DFT results

MoZn6 (Fm-3m)
functional: RPBE//rev-vdW-DF2
remark: not checked against measurements
harmonic enthalpy of formation at 298 K: -0.034 eV/atom

underdense amorphous InGaZnO4 of density 5.53 g/cm³, Ga atom (bonded to 4 O; to 5 O without the defect; 2.28 Å from the defect) at an O vacancy (charge +2; the missing O was bonded to 2 Ga and 2 Zn; nearest metals Zn at 2.1 Å, Ga at 2.3 Å, Ga at 2.4 Å, Zn at 2.4 Å and Ga at 2.9 Å)
functional: r2SCAN
remark: not checked against measurements; a learned potential made the glass; without the cell's charged background, about 0.2 eV higher per unit of positive charge; with the core hole its sign may differ
initial-state Ga 1s binding-energy shift (relative to its element's mean in the defect-free film): 1.42 eV
initial-state Ga 1s binding-energy shift (relative to the same atom without the defect): 0.91 eV

zinc-blende Si0.5Ge0.5 (#216), C_Si–H_i complex, an ordered alloy, charge 0, spin 1/2, about C3v symmetry, nucleus: Ge with 4 Si at 2.39 to 2.40 Å, 7.54 Å from the atom with the most spin, mean of 3 alike
functional: PBEsol on HSE06 geometries
remark: the isotropic part lacks core polarization
isotropic ⁷³Ge hyperfine coupling a: -3.27 MHz
axial ⁷³Ge hyperfine coupling b (A∥ = a + 2b): -0.36 MHz

a-In-Zn-O (cation ratio In:Zn = 1:3), In atom (bonded to 6 O at 2.12 to 2.26 Å), sample 4, generated by quenching, no defect introduced
functional: LAK on r2SCAN geometries
remark: such values missed their lab check, which had only other elements; a learned potential made the glass
quadrupole coupling C_Q of ¹¹⁵In: 161 MHz

wurtzite GaN (P63mc), Li on Ga's site, charge 0, Cs but nearly C3v symmetry, local vibrational mode: the highest of 5, mainly a stretch of N-Li, in a phonon gap
functional: RPBE at r2SCAN's lattice
remark: its lab check passed, but had no case like this
harmonic wavenumber: 490 cm-1

gaseous SnMe3(NSi2H6), name: (disilylamido)trimethyltin
functional: ωB97X-D3(BJ)
Sn-C distance (center to ligand): 2.125 Å
Sn-N distance: 2.048 Å
smallest C-Sn-C angle: 112 degrees
largest C-Sn-C angle: 113 degrees
smallest C-Sn-N angle: 105 degrees
largest C-Sn-N angle: 107 degrees

gas-phase reaction Zn(nPr)Cl → ZnHCl + propene
functional: ωB97M-V//PBE0-D3(BJ)
remark: not checked against measurements
activation enthalpy at 298 K (one step): 204.7 kJ/mol
Gibbs energy of activation at 298 K and 1 bar (one step): 208 kJ/mol
Gibbs energy of activation at 500 K and 1 bar (one step): 209 kJ/mol
Gibbs energy of activation at 700 K and 1 bar (one step): 209 kJ/mol

Σ5 (210)[001] symmetric tilt grain boundary in bcc Nb
functional: RPBE
remark: the same calculation in r2SCAN missed its lab check
grain boundary energy: 1.160 J/m²

wurtzite CoO(0001) with 5.7 bridging OH per nm² (a model of cobalt's native oxide), reaction [C4H9S]* + HfCl4 → Cl* + [C4H9S]HfCl3 at a full inhibitor layer of butanethiol (bound by BuSH + OH* → C4H9S* + H2O; 5.7 per nm²), less one molecule per cell,, 1.40 nm² cell, gas at 10 Pa
functional: transition-state theory on r2SCAN+rVV10
remark: not checked against measurements; from a constrained structure, not a true saddle; the constraint may raise the top; the products lie above the transition state; with estimated vibrations
log10 of the prefactor of the reaction from the adsorbed state in s⁻¹ (250 °C): 13.1
log10 of the rate constant of the reaction from the adsorbed state in s⁻¹ (250 °C): -0.1

a stack of amorphous Al2O3 between TiN(001) electrodes, interface 1
functional: PBEsol
remark: one small model of the interface; the same calculation in HSE06 failed its lab check on electron barriers
hole barrier from the Fermi level to the oxide's VBM: 3.58 eV

a-InGaZnO (In:Ga:Zn = 1:4:1), O atom (neighbours Ga at 1.81 Å (which has 4 O), Zn at 1.92 Å (4 O), Zn at 1.98 Å (5 O); 2.43 Å from the defect) at interstitial H (charge 0; as H on metal; nearest metals Zn at 1.7 Å, Zn at 1.8 Å, Ga at 2.9 Å, Ga at 3.0 Å and In at 3.1 Å)
functional: r2SCAN
remark: a learned potential made the glass; the structure isn't a minimum in HSE06; this form is never the stable one in HSE06
net s spin on the atom (in its PAW sphere): 0.005 electrons
net p spin on the atom (in its PAW sphere): 0.110 electrons

SrSnO3 in the hexagonal 4H structure, at equilibrium lattice parameters
functional: r2SCAN+rVV10
remark: not checked against measurements; the 4H hexagonal cell's phonons weren't tested
energy relative to the perovskite phase: 567.8 meV per formula unit

short-circuited SrNbO3/PbTiO3/SrNbO3 (001) capacitor with a tetragonal P4mm film and SrO-terminated electrodes, thickness 17 cation planes, terminated by TiO2, SrNbO3 in the cubic perovskite structure strained to match the ferroelectric, abrupt junctions, single-domain state
functional: RPBE on r2SCAN+rVV10 geometries
remark: the same calculation in r2SCAN+rVV10 missed its lab check; sensitive to the k-mesh; carriers spilled into the film in r2SCAN+rVV10, so barriers and fields reflect a pinned band edge, not the interface; includes any change in the interface's bonding
change in the electron barrier on polarization switching (pointing away from the electrode minus toward it): 0.53 eV

bare W(110), N atom (in C2H6N; bonded to 2 C, and to 2 W of the surface) of the adsorbed product of the step SiMe3(NMe2) → SiMe3* + NMe2*, coverage 0.88 per nm²
functional: RPBE ΔSCF on r2SCAN+rVV10 geometries
remark: its lab check passed, but had no case like this; the product may have lower forms
core-level N 1s binding energy (from the Fermi level, calibrated to one measured line): 398.68 eV

an isolated pair of neutral Sr atoms, lowest electronic state found, head-on collision, by centre-of-mass energy
functional: scalar-relativistic r2SCAN
remark: not checked against measurements
distance of closest approach (at 1000 eV): 0.636 Å
distance of closest approach (at 3000 eV): 0.4553 Å

gaseous GeMeF⁺, doublet, cation of: fluoro(methyl)germanium
functional: ωB97X-D3(BJ)
Ge-C distance: 2.013 Å
Ge-F distance: 1.693 Å
C-Ge-F angle: 109 degrees

hydroxylated monoclinic HfO2 (-111) facet with 2.3 terminal OH and 2.3 μ-OH groups per nm², surface Hf atom (bonded to 6 O, and to F of the adsorbate; 1.9 Å below the adsorbate-free surface's top heavy atom) beside intact adsorbed hexafluorobutadiene, coverage 0.76 × 10¹⁴ cm⁻²
functional: r2SCAN ΔSCF on r2SCAN+rVV10 geometries
remark: its lab check passed, but had no case like this; its calibration, in a metal, may not carry over; a bond of the surface opens; less sure for a transition metal in a compound
core-level Hf 4f7/2 binding energy (from the vacuum level of the adsorbate-free surface, calibrated to one measured line): 21.51 eV

amorphous Ga-Zn oxide (Ga:Zn = 1:1), Zn atom (neighbours O at 1.92, 1.96 and 1.97 Å; H at 1.68 and 1.78 Å; nearest metal Ga at 3.10 Å; 1.68 Å from the defect) at an O vacancy holding two H (charge +1; as two H on metals; the missing O was bonded to 2 Ga and 1 Zn; nearest metals Ga at 2.0 Å, Zn at 2.0 Å, Ga at 2.4 Å, Zn at 3.1 Å and Ga at 3.2 Å)
functional: r2SCAN
remark: a learned potential made the glass; the structure isn't a minimum in HSE06; the isotropic part lacks core polarization; this form is never the stable one in HSE06
isotropic ⁶⁷Zn hyperfine coupling: -37.3 MHz
principal ⁶⁷Zn hyperfine value (smallest in size): -26.2 MHz
principal ⁶⁷Zn hyperfine value (middle in size): -36.4 MHz
principal ⁶⁷Zn hyperfine value (largest in size): -49.4 MHz

amorphous Si2N2O with 1.7 NH2, 3.4 OH and 3.4 NH per nm², etch step (*NH)(*O)SiF2 + HF(g) + HF(g) → (*O)SiF3···*NH2 + HF(g) (HF adding across the Si-N back bond, with a second HF as the proton's relay; once the site has reacted with 1 HF), at the Si that starts bonded to F at 1.58, F at 1.60, O at 1.62 and N at 1.68 Å, 1.18 nm² cell
functional: r2SCAN+rVV10
remark: one patch of a glass that a learned potential made; one site of one small amorphous model; the surface is metastable, as it has a lower form
Hirshfeld charge of the reacting N atom (at the transition state): -0.19 e

clean, fully strained Si0.75Ge0.25(001)-2×1, lattice-matched in plane to Si (strain −1.0%), reaction Al (adatom) + Si (top layer) → Al (top layer) + Si (adatom) (an adatom's exchange into the top layer), surface supercell of 2.36 nm²
functional: transition-state theory on RPBE//r2SCAN+rVV10
remark: not checked against measurements; one random arrangement of the alloy
log10 of the rate constant of crossing the barrier in s⁻¹ (400 °C): 3.2
log10 of the rate constant of crossing the barrier in s⁻¹ (600 °C): 5.4
log10 of the rate constant of crossing the barrier in s⁻¹ (800 °C): 6.8
log10 of the rate constant of crossing the barrier in s⁻¹ (1000 °C): 7.8

reaction TaF5(g) + Si2H6(g) → Ta(SiH3)F4(g) + SiH3F(g)
functional: CCSD(T)//ωB97X-D3(BJ)
remark: not checked against measurements
reaction enthalpy at 298 K: 46.4 kJ/mol

a-InGaZnO (In:Ga:Zn = 1:3:6), O atom (neighbours Zn at 1.91 Å (which has 4 O), Zn at 1.97 Å (4 O), Ga at 2.00 Å (5 O), Zn at 2.35 Å (5 O); 2.4 Å from the defect) at interstitial H (charge 0; as H on metal; nearest metals Ga at 1.8 Å, Ga at 2.5 Å, Zn at 2.7 Å, Zn at 3.1 Å and Zn at 3.3 Å)
functional: HSE06 on r2SCAN geometries
remark: a learned potential made the glass; this form is never the stable one in HSE06
isotropic ¹⁷O hyperfine coupling: -14.6 MHz
principal ¹⁷O hyperfine value (smallest in size): 8.7 MHz
principal ¹⁷O hyperfine value (middle in size): 8.9 MHz
principal ¹⁷O hyperfine value (largest in size): -61.6 MHz

diamond cubic elemental silicon, Cr_Si defect, charge -1, spin 3/2, about C3v symmetry, nucleus: Si with 3 Si at 2.32 Å and 1 Cr at 2.43 Å, 2.43 Å from the atom with the most spin
functional: r2SCAN on HSE06 geometries
remark: the isotropic part lacks core polarization
isotropic ²⁹Si hyperfine coupling a: 36.2 MHz
axial ²⁹Si hyperfine coupling b (A∥ = a + 2b): -0.36 MHz

the gas-phase reaction SiF3(OiPr) → SiHF3 + Me2CO
functional: transition-state theory on ωB97M(2)//PBE0-D3(BJ)
remark: not checked against measurements
log10 of the high-pressure rate constant in s⁻¹ (200 °C): -19.6
log10 of the high-pressure rate constant in s⁻¹ (300 °C): -13.9
log10 of the high-pressure rate constant in s⁻¹ (400 °C): -9.9

H-substituted SnO2 (P42/mnm, O-site dopant fraction x = 3.12%, N_H = 1.7×10²¹ cm⁻³), periodic neutral impurities, r2SCAN lattice of the undoped host, spin-orbit coupling neglected
functional: r2SCAN
remark: not checked against measurements; the mass is rough, as the band is strongly mixed
band velocity relative to the undoped band's (corrected for the array's band folding, at the Fermi surface): 0.72

the reaction Mo(N(CH3)2)(NH)* → Mo(N(CH3)2)N* + H* on Mo/N-terminated β-Mo2N(001)
functional: harmonic transition-state theory on r2SCAN+rVV10//rev-vdW-DF2
remark: the same calculation in rev-vdW-DF2 missed its lab check on barriers
log10 of the forward rate constant in s⁻¹ (200 °C): 0.8
log10 of the forward rate constant in s⁻¹ (300 °C): 3.0
log10 of the forward rate constant in s⁻¹ (400 °C): 4.5
log10 of the backward rate constant in s⁻¹ (300 °C, per site at unit coverages): 3.2

zinc-blende ZnSe, V_Se–H_i complex, defect charge +1, point group C2v
functional: HSE06 at r2SCAN's lattice
mean distance from H to 2 Zn neighbours (for the defect's H, 64-site cell, one k-point): 1.791 Å

bare C54-TiSi2(001), butylphosphonic acid adsorbed, 1.57 nm² cell, gas at 10 Pa
functional: transition-state theory on r2SCAN+rVV10
remark: not checked against measurements; the slab has a lower form
log10 of the equilibrium fractional coverage by the intact molecule, ignoring reactions (250 °C): 0.0

Mn_Al at the 180° domain wall parallel to (10-10) in hexagonal wurtzite AlN, IDB*-type inversion domain wall (zigzag), defect in the -1 charge state, areal defect density 1/93 Å⁻²
functional: PBEsol on r2SCAN+rVV10 geometries
remark: not checked against measurements; uncorrected for its images' field, which can attract the wall
binding energy to the wall (positive if they attract): 0.040 eV
size of its energy difference between the two domains: 0.000 eV

gas-phase reaction BMe2(NMe2) → BHMe2 + MeN=CH2
functional: transition-state theory on r2SCAN-D4//PBE0-D3(BJ)
remark: not checked against measurements
log10 of the high-pressure rate constant in s⁻¹ (200 °C): -13.6
log10 of the high-pressure rate constant in s⁻¹ (300 °C): -8.9
log10 of the high-pressure rate constant in s⁻¹ (400 °C): -5.6

aqueous conversion of [Zn(SO4)(H2O)5] (octahedral, singlet, ligand bound by 1 sulfuryl O) to [Zn(SO4)(H2O)4] (trigonal bipyramidal, singlet, ligand bound by 1 sulfuryl O), balanced by liquid water; ligand, in any protonation state: sulfate
functional: ωB97M-V/SMD//B3LYP-D4 with no outer waters
remark: not checked against measurements
standard Gibbs energy change at 25 °C: 8.9 kJ/mol

pristine NiSi(010) in the Pnma setting with b as the smallest lattice parameter, N atom (bonded to 3 C and Al) of intact adsorbed AlH3(NMe3), coverage 0.89 × 10¹⁴ cm⁻²
functional: r2SCAN on r2SCAN+rVV10 geometries
remark: the thin slab distorts; the surface is metastable, as it has a lower form; at best metastable, as a reacted form is lower
Bader charge of N (ground state): -1.29 e